Calculated properties

[HSE06] rutile (TiO₂), molybdenum on the titanium site (Mo_Ti), charge +1, spin 1/2, about Cs symmetry, nucleus: Ti with 6 O at 1.93 to 2.01 Å, 3.61 Å from the atom with the most spin, mean of 2 alike (remark: hardly checked against measurements for such a metal; its structure isn't quite that of the measured centre): isotropic part of the ⁴⁷Ti hyperfine tensor = -3.41 MHz, axial component of the ⁴⁷Ti hyperfine tensor, (A∥ − a_iso)/2 = -0.44 MHz